Calculations on the (010) surface plane of double perovskite La2CoPtO6 (slab thickness = 11.6 Å) with r2SCAN (remark: doubtful) yield an electron affinity of 4.5 eV.
Calculations on the point defect Lu_Sc (site 2 of 2) in hexagonal Sc4ZnC2Bi (space group P-6m2) (1 out of 16) with PBEsol yield an electronic DOS in a window of about ±0.4 eV centered on the Fermi energy of 0.571 states/eV per atom.
With vdW-DF-cx, we obtain for the (110) surface plane of orthorhombic Cd2SnO4 (slab thickness = 9.7 Å) a theoretical band gap of 0.2 eV.
Calculations on the point defect Co_Ge (q = 0) in orthorhombic SrCo2GeN (space group Cmcm) (calculated in a cell of 30 atoms) with WC (remark: doubtful) yield an electronic DOS in a window of about ±0.4 eV centered on the Fermi energy of 0.702 states/eV per atom, a spin polarisation near the Fermi level of -1.23 %, a total spin magnetic moment of the cell of 4.021 μ_B and a largest local magnetic moment (spin contribution) of 1.817 μ_B.